- thortveitite-type indium pyrosilicate, uniaxial [100] strain of +2.4%, laterally clamped: PBE+D3 CBM effective mass 0.34 m0
- orthorhombic Ti3TaSi4 in Pmmm, -1.2% axial strain in the [001] direction: MACE-MPA-0 (machine-learned potential) strain-induced change in total energy 0.816 meV per atom, tension-positive uniaxial stress -1.431 GPa
- orthorhombic SnGe2SiO8 in Imm2, under 4 GPa pressure: r2SCAN meta-GGA a-axis length 6.200 Å, unit-cell edge length b 6.314 Å, c-axis length 5.818 Å, calculated density 6.125 g/cm^3, avg. NN distance r_NN 1.835 Å
- Cd3AsP in Cmme: PET-MAD-S 1.6 (machine-learned potential) lowest zone-centre optic mode frequency (negative when imaginary) -59.48 cm^-1
- tetragonal CaMgTi2O6 in I-42m: DFT (PBEsol) calculated density 4.000 g/cm^3, avg. NN distance r_NN 2.010 Å, a-axis length 5.272 Å, c-axis length 7.650 Å, average of the 12 shortest interatomic distances from the Mg site 2.669 Å
- CoNi3Al4 in Im-3m, -1% biaxial strain in the (001) plane: DFT (PBEsol) average DOS within approximately ±0.2 eV of the Fermi level 0.560 states/eV per atom, DOS spin polarization near E_F -17.47 %, largest atomic spin magnetic moment 0.540 μB, strain-induced change in total energy 0.911 meV per atom, ⟨σ_∥⟩ (tension positive) -1.343 GPa
- trigonal MgCd2Hg3Te6 in P3m1: DFT (PBE) (remark: doubtful: the gap is so narrow that the bands may be crossed or inverted) calculated min. direct gap 0.025 eV
- TaNb2N3 in P-3m1: LAK average DOS within approximately ±0.2 eV of the Fermi level 0.410 states/eV per atom